Calculations on cadmium(II) sulfide (P63mc, no. 186) (wurtzite, (0001)[2-1-10] shear, all other stress components relaxed) with r2SCAN (remark: this method missed its lab check) yield an ideal shear strength (first maximum of the true stress) of 2.71 GPa and a ratio of ideal shear strength to shear modulus of 0.182.
With r2SCAN, we obtain for titanium diboride (P6/mmm, no. 191) (AlB2-type phase, under pure shear stress on (0001) along [1-100]) (remark: this method missed its lab check) an ideal shear strength (first maximum of the true stress) of 46.4 GPa and a ratio of ideal shear strength to shear modulus of 0.175.
With r2SCAN, we obtain for titanium monoaluminide (P4/mmm, no. 123) (L10 phase, relaxed shear along [1-10] on the (110) plane) (remark: this method missed its lab check; run without spin, though a magnetic state lies lower at the highest stress) an ideal shear strength (first maximum of the true stress) of 7.78 GPa and a ratio of ideal shear strength to shear modulus of 0.156.
Calculations on dinickel silicide (Pnma, no. 62) (structure type Co2Si, b < a < c, shear plane (010), shear direction [001], all other σij = 0) with r2SCAN (remark: this method missed its lab check) yield an ideal shear strength (first maximum of the true stress) of 6.39 GPa and a ratio of ideal shear strength to shear modulus of 0.096.